DFT (PBEsol) gives tetragonal Ba2VO4 (#139) (+3% biaxial strain parallel to (100), zero out-of-plane strain) a lowest optical phonon at the zone centre (negative if imaginary) of 89.37 cm⁻¹.